Q: What does r²SCAN give for NaCl-type CdS (+1% (110) biaxial strain, out-of-plane dimension fixed)?
A: The energy relative to the unstrained structure is 2.327 meV per atom and the average in-plane stress (tensile positive) is 1.802 GPa.

Task: estimate the r²SCAN result for AlBN2 (space group R3m) (+1.5% shear strain between [1-100] and [0001]).
Answer: energy relative to the unstrained structure 0.770 meV per atom and shearing stress 2.027 GPa

Task: estimate the LDA result for SrSeO4 (space group I41/a) (-2.25% biaxial strain in the (001) plane, other dimensions held).
Answer: energy relative to the unstrained structure 11.13 meV per atom and average in-plane stress (tensile positive) -5.677 GPa

Task: estimate the r²SCAN result for Ir3RuSr8 (space group Pm-3m) (under uniaxial strain of +2% in the [111] direction, other dimensions fixed).
Answer: energy relative to the unstrained structure 1.807 meV per atom and tension-positive uniaxial stress 0.911 GPa

Task: estimate the LDA result for rocksalt CaO (space group Fm-3m) (-0.8% (111) biaxial strain).
Answer: energy relative to the unstrained structure 1.451 meV per atom and average in-plane stress (tensile positive) -2.152 GPa

Task: estimate the PBEsol result for KFrI2 (space group R-3m) (-1.5% (0001) biaxial strain).
Answer: energy relative to the unstrained structure 0.821 meV per atom and average in-plane stress (tensile positive) -0.178 GPa

Task: estimate the r²SCAN result for Al2Ag2STeSe2 (space group C2) (-1% (001) biaxial strain).
Answer: energy relative to the unstrained structure 1.074 meV per atom and average in-plane stress (tensile positive) -0.689 GPa

Q: What does LAK give for AlScYN3 (space group P3m1) (under uniaxial strain of +2.4% in the [1-100] direction, other dimensions fixed)?
A: The energy relative to the unstrained structure is 7.240 meV per atom and the tension-positive uniaxial stress is 8.058 GPa.

Q: What does PBEsol+D3(BJ) give for Al3GaPAs3 (space group Amm2) (+3% (001) biaxial strain)?
A: The energy relative to the unstrained structure is 13.02 meV per atom and the average in-plane stress (tensile positive) is 3.109 GPa.

Q: What does r²SCAN give for ZnBaO2 (space group P3_121) (uniaxial [0001] strain of -1.2%)?
A: The energy relative to the unstrained structure is 0.697 meV per atom and the tension-positive uniaxial stress is -1.111 GPa.

Task: estimate the PBEsol result for AuK2Cs3Sb2 (space group R-3m) (+1.2% (0001) biaxial strain).
Answer: energy relative to the unstrained structure 1.428 meV per atom and average in-plane stress (tensile positive) 0.468 GPa

Task: estimate the rigid-ion Morse (force field) result for SrSiO3 (space group Pm-3m) (+1.5% uniaxial strain along [110]).
Answer: energy relative to the unstrained structure 1.553 meV per atom and tension-positive uniaxial stress 3.134 GPa

Task: estimate the CHGNet 0.3.0 (machine-learned potential) result for Mo4Ta (space group I4/m) (+3.6% (001) biaxial strain).
Answer: energy relative to the unstrained structure 24.67 meV per atom and average in-plane stress (tensile positive) 6.134 GPa

Task: estimate the PBEsol result for half-Heusler PdYSb (-3.6% (001) biaxial strain).
Answer: energy relative to the unstrained structure 34.18 meV per atom and average in-plane stress (tensile positive) -6.789 GPa

Task: estimate the BLYP result for AuLaO2 (space group R-3m) (+1.5% (0001) biaxial strain, out-of-plane dimension fixed).
Answer: energy relative to the unstrained structure 5.661 meV per atom and average in-plane stress (tensile positive) 2.687 GPa

Task: estimate the PBEsol result for SrO2 (space group C2/c) (-0.75% (001) biaxial strain).
Answer: energy relative to the unstrained structure 0.868 meV per atom and average in-plane stress (tensile positive) -1.029 GPa